Computed values

Formula  Case  Functional  Remark  Gallium-71 quadrupolar coupling C_Q [MHz]  Quadrupole asymmetry parameter η
amorphous gallium-zinc oxide (5:1 Ga:Zn)  Ga atom (bonded to 4 O; 3.56 Å from the defect) at an O vacancy (charge +2; the missing O was bonded to 2 Ga and 1 Zn; nearest metals Ga at 1.6 Å, Ga at 2.4 Å, Zn at 2.8 Å, Ga at 3.4 Å and Ga at 3.6 Å)  DFT (r2SCAN)  such values missed their lab check; a learned potential made the glass  19.4  0.58